Computed values

## one N2 molecule on unsupported graphene containing a single-hexagon pore of six vacant sites, permeation TS
r²SCAN+rVV10 results
remark: a lower path may be missing; the gas bonds to the opening on its way, and may stay there; the molecule can also react with the sheet
vertical distance from the center of mass (COM) to the sheet's midplane: 1.33 Å
lateral offset d∥ of the centre of mass relative to the defect centre: 1.02 Å
tilt angle of the molecular axis from the sheet normal: 90 °
Bader net charge Q_mol on the molecule: -0.12 e
minimum N(molecule)–C(membrane) separation: 2.15 Å
N–N separation within the guest molecule: 1.124 Å